Computed values

Calculations on O6 Pb1 Te1 Ti1 in P-31c, trigonal with DD-r²SCANH with spin-orbit coupling yield an offset of the lowest direct gap above the band gap computed with DD-r²SCANH of 0.00 eV. Calculations on Al2 Ge1 Zr1 in I-4m2, tetragonal with r2SCAN meta-GGA yield a heat of formation of -0.45 eV/atom.